{"formula": "NiCu", "sg": "Pm-3m, No. 221", "xc": "r²SCAN", "net magnetic moment [μB/atom]": 0.13}
{"formula": "TiNb2N3", "sg": "P-3m1, No. 164", "case": "keeping the HfNb2N3 lattice", "xc": "PBEsol", "density of states within about 0.2 eV of the Fermi level [states/eV per atom]": 0.504}
{"formula": "CrTiCN", "sg": "Cm, No. 8", "xc": "MACE-MPA-0 (machine-learned potential)", "volume [Å³/atom]": 8.8}
{"formula": "Zr2CS MAX phase", "sg": "P63/mmc, No. 194", "xc": "r²SCAN", "lattice constant a [Å]": 3.429, "lattice constant c [Å]": 12.20, "density [g/cm³]": 6.059, "mean distance to the nearest neighbour [Å]": 2.418, "shortest distance from C to its first shell of neighbours [Å]": 2.326, "longest distance from C to its first shell of neighbours [Å]": 2.326, "measured": "a = 3.4, c = 12.11 Å (hexagonal), density = 6.2 g/cm³ (theoretical density from lattice parameters)"}
{"formula": "hexagonal close-packed Pd", "xc": "WC", "remark": "doubtful", "density of states at the Fermi level [states/eV per atom]": 2.460}
{"formula": "CdSnAsBi", "sg": "R3m", "case": "on the lattice of CdSnSbBi", "xc": "PBE", "mean distance to the nearest neighbour [Å]": 2.785, "mean distance from the As site to its 4 nearest neighbours [Å]": 2.742}
{"formula": "Ni4TiGeO8", "sg": "F-43m, No. 216", "xc": "PBEsol", "remark": "not the ground state; without LO-TO splitting", "highest zone-center phonon frequency [cm-1]": 712}
{"formula": "Ge2C3", "sg": "R3m, No. 160", "case": "-2.25% biaxial (0001) strain at constant perpendicular cell length", "xc": "GFN1-xTB (tight binding)", "density of states within about 0.2 eV of the Fermi level [states/eV per atom]": 0.131}
{"formula": "HfSnGe3SiN8", "sg": "Pm", "xc": "optB88-vdW", "formation energy [eV/atom]": -0.44}
{"formula": "ordered Sc0.25Ga0.25Al0.5N", "sg": "Pm, No. 6", "case": "+0.8% equibiaxial strain in (001)", "xc": "PBE", "lattice constant a [Å]": 5.242, "lattice constant b [Å]": 3.270, "lattice constant c [Å]": 5.599, "density [g/cm³]": 3.888, "mean distance to the nearest neighbour [Å]": 1.936, "shortest distance from Sc to its first shell of neighbours [Å]": 2.036}
{"formula": "ordered Hf0.75Zr0.25O2", "sg": "Pmm2, No. 25", "case": "-0.8% equibiaxial strain in (100)", "xc": "PBE", "mean electron effective mass [m_e]": 0.84}
{"formula": "IrCuAl2", "sg": "Cmmm, No. 65", "xc": "LDA", "volume [Å³/atom]": 15.4}
{"formula": "LiInF4", "sg": "R-3m, No. 166", "xc": "PBE", "formation energy [eV/atom]": -2.56}
{"formula": "YHg", "sg": "Pm-3m", "xc": "r²SCAN", "density of states within about 0.2 eV of the Fermi level [states/eV per atom]": 0.762, "mean Fermi velocity [10⁵ m/s]": 4.837}
{"formula": "Cd5S3Se2", "sg": "Cm", "case": "+3% biaxial strain in the (001) plane, other dimensions held", "xc": "r²SCAN", "mean electron effective mass [m_e]": 0.12}
{"formula": "wurtzite AlP", "case": "+1% strain applied along the [11-20] axis", "xc": "GFN1-xTB (tight binding)", "energy relative to the unstrained cell [meV/atom]": 0.668, "uniaxial stress, positive in tension [GPa]": 0.972}
{"formula": "ordered Ba0.5Sr0.5Hf0.5Zr0.5O3", "sg": "P2/m, No. 10", "case": "under 8 GPa pressure", "xc": "PBE", "volume [Å³/atom]": 13.9}
{"formula": "MoO3", "case": "ultrathin sheet, uniaxially strained in-plane by +1%, normal to a shortest lattice vector", "xc": "HSE03", "electron affinity [eV]": 6.42}
{"formula": "zinc-blende AlAs", "sg": "F-43m, No. 216", "case": "-1.6% equibiaxial strain in (110)", "xc": "r²SCAN", "remark": "doubtful: the result may have an error that comes from the set-up or the analysis", "mean electron effective mass [m_e]": 0.32, "measured": "unstrained AlAs (zinc blende, F-43m): electron mass = 0.71 m_e (density-of-states)"}
{"formula": "CuSe", "sg": "Cmcm", "xc": "PBE+D3(BJ)", "density of states within about 0.4 eV of the Fermi level [states/eV per atom]": 0.356}
{"formula": "ordered Si0.5Ge0.3Sn0.2", "sg": "R3m, No. 160", "case": "-2.4% strain applied along the [0001] axis", "xc": "optB86b-vdW", "density of states within about 0.2 eV of the Fermi level [states/eV per atom]": 0.042}
{"formula": "InSbNAs", "sg": "P3m1", "xc": "PBE", "remark": "without LO-TO splitting", "highest zone-center phonon frequency [cm-1]": 430}
{"formula": "cubic CaTiO3", "sg": "Pm-3m", "case": "at 1.5 GPa", "xc": "PET-OMAD-S (machine-learned potential)", "remark": "without LO-TO splitting", "highest zone-center phonon frequency [cm-1]": 585}
{"formula": "Ti3Mo3Al2C4", "sg": "P-3m1", "case": "at 8 GPa", "xc": "PBE", "remark": "doubtful: the average over energy may be far from the value at the Fermi level itself, and can even change the other way", "density of states within about 0.4 eV of the Fermi level [states/eV per atom]": 0.436}